[r2SCAN+rVV10] W adatom on the S side of free-standing monolayer Janus 2H-WSSe (remark: the same atoms are lower as another defect; such values missed their lab check): (+/0) defect level above the top of the valence band = 0.43 eV, (+/0) defect level below the bottom of the conduction band = 1.42 eV, position of the +1/0 defect transition level relative to E_vac = -5.23 eV, (0/−) defect level above the top of the valence band = 1.63 eV, (0/−) defect level below the bottom of the conduction band = 0.22 eV, position of the 0/-1 defect transition level relative to E_vac = -4.03 eV
[HSE06 hybrid DFT] disilicon dinitride oxide [Cmc2_1], Al(i) defect (remark: a lower state may be missing; the guest may have taken a host atom's site; the host's gap may be too narrow; this method missed its lab check): (+/0) defect level above the top of the valence band = 4.01 eV, (+/0) defect level below the bottom of the conduction band = 2.58 eV, (0/−) defect level above the top of the valence band = 4.48 eV, (0/−) defect level below the bottom of the conduction band = 2.11 eV, (−/2−) defect level above the top of the valence band = 5.31 eV, (−/2−) defect level below the bottom of the conduction band = 1.29 eV
[DD-r2SCAN] wurtzite aluminium nitride, Ru(Al) defect, net spin 1 μB at charge +2 and 0 μB at charge +1: (2+/+) defect level above the top of the valence band = 1.29 eV, (2+/+) defect level below the bottom of the conduction band = 5.36 eV
[HSE06 + a hydrogenic model with r2SCAN's band mass] zinc blende Ge0.5Si0.5, Sb(Ge) defect (remark: this method missed its lab check): (+/0) defect level above the top of the valence band = 1.07 eV, (+/0) defect level below the bottom of the conduction band = 0.02 eV
[HSE06 hybrid DFT] interstitial Co inside the layer in free-standing monolayer 2H-WSe2 (remark: the same atoms are lower as another defect; such values missed their lab check): (+/0) defect level above the top of the valence band = -0.13 eV, (+/0) defect level below the bottom of the conduction band = 2.21 eV, position of the +1/0 defect transition level relative to E_vac = -5.61 eV, (0/−) defect level above the top of the valence band = 1.60 eV, (0/−) defect level below the bottom of the conduction band = 0.48 eV, position of the 0/-1 defect transition level relative to E_vac = -3.88 eV
[rev-vdW-DF2] Fe on Pt's site in free-standing monolayer 1T-PtSe2 (remark: such values missed their lab check): (+/0) defect level above the top of the valence band = -0.08 eV, (+/0) defect level below the bottom of the conduction band = 1.39 eV, position of the +1/0 defect transition level relative to E_vac = -5.94 eV, (0/−) defect level above the top of the valence band = 1.00 eV, (0/−) defect level below the bottom of the conduction band = 0.30 eV, position of the 0/-1 defect transition level relative to E_vac = -4.86 eV
[dielectric-dependent range-separated hybrid r2SCAN] Au-for-Pd substitution in suspended single-layer penta-PdS2 (remark: such values missed their lab check): (+/0) defect level above the top of the valence band = 1.13 eV, (+/0) defect level below the bottom of the conduction band = 1.62 eV, position of the +1/0 defect transition level relative to E_vac = -5.39 eV, (0/−) defect level above the top of the valence band = 2.50 eV, (0/−) defect level below the bottom of the conduction band = 0.25 eV, position of the 0/-1 defect transition level relative to E_vac = -4.03 eV
[r2SCAN meta-GGA] 4H-carborundum [P6_3mc], Ga(Si)–V(C) center, on the hexagonal site of Si and the quasi-cubic site of C, net spin 0 μB at charge +1 and 1 μB at charge 0 (remark: this method missed its lab check): (+/0) defect level above the top of the valence band = 1.65 eV, (+/0) defect level below the bottom of the conduction band = 0.96 eV